ordered PbS$_{0.8}$Te$_{0.2}$ [R-3m], -1% biaxial strain in the (11-20) plane by DFT (r2SCAN) → calculated energy band gap 0.65 eV